Calculated properties

r2SCAN run on In2VO5 (010) (No. 63), 10.7 Å film finished: density of electronic states g(E) within roughly 0.2 eV on either side of the Fermi level = 0.112 states/eV per atom, spin polarization P close to the Fermi level = 88.52 %, maximum site-projected spin moment = 1.274 Bohr magnetons